DFT results

According to r2SCAN+rVV10, Se5 Ta2 (#12) has a calculated density of 8.30 g/cm3, a decomposition energy (negative if stable) of 28 meV/atom and an E_coh of 5.12 eV per atom. At the r2SCAN+rVV10 level, FeAlSb (P3m1) shows a calculated density of 5.27 g/cm3, a decomposition energy (negative if stable) of 162 meV/atom, an E_coh of 3.85 eV per atom and an electronic DOS g(E_F) of 0.39 per eV per atom. At the r2SCAN+rVV10 level, FrCuTe3Se (P212121) shows a calculated density of 6.02 g/cm3. According to r2SCAN+U+rVV10, F4 Sn1 V1 (#14) has a calculated density of 4.75 g/cm3 and a decomposition energy (negative if stable) of 68 meV/atom. At the r²SCAN level, Co14 Ni1 (#136) shows a calculated density of 9.00 g/cm3, a decomposition energy (negative if stable) of 61 meV/atom, an E_coh of 4.67 eV per atom and an electronic DOS g(E_F) of 1.05 per eV per atom. According to r2SCAN+rVV10, Tl2SiTeO6 (P-31c) has a calculated density of 6.91 g/cm3 and an E_coh of 4.54 eV per atom. At the r2SCAN+rVV10 level, P2 Sc1 W1 (#2) shows a calculated density of 7.22 g/cm3, a decomposition energy (negative if stable) of 154 meV/atom, an E_coh of 5.85 eV per atom and an electronic DOS g(E_F) of 0.14 per eV per atom. According to r²SCAN, In1 O3 Ru1 (#63) has a calculated density of 8.14 g/cm3, a decomposition energy (negative if stable) of 214 meV/atom and an E_coh of 4.69 eV per atom. At the SCAN level, Cu1 F7 Hg1 (#4) shows a calculated density of 5.29 g/cm3. According to r²SCAN, Fe2 Ge3 Sc3 (#63) has a calculated density of 5.65 g/cm3, a decomposition energy (negative if stable) of 53 meV/atom, an E_coh of 4.75 eV per atom and an electronic DOS g(E_F) of 0.42 per eV per atom. At the r2SCAN+U+rVV10 level, Mo1 O7 V2 (#14) shows a calculated density of 4.91 g/cm3 and a decomposition energy (negative if stable) of 19 meV/atom. According to r²SCAN, Mo1 O6 Si1 Sr1 (#3) has a calculated density of 3.74 g/cm3, a decomposition energy (negative if stable) of 60 meV/atom and an E_coh of 6.03 eV per atom. According to r²SCAN, Ba2 Ge1 P4 Si1 (#134) has a calculated density of 3.06 g/cm3, a decomposition energy (negative if stable) of 288 meV/atom and an E_coh of 3.82 eV per atom. According to r2SCAN+rVV10, Y2IrSe5 (Cm) (no spin) has a calculated density of 6.28 g/cm3 and an E_coh of 5.08 eV per atom. According to r²SCAN, Ca1 F11 In4 Na15 O9 (#6) has a calculated density of 4.04 g/cm3 and an E_coh of 4.09 eV per atom. According to r2SCAN+rVV10, As5 Mo3 (#12) has a calculated density of 8.17 g/cm3, a decomposition energy (negative if stable) of 36 meV/atom, an E_coh of 4.44 eV per atom and an electronic DOS g(E_F) of 0.24 per eV per atom.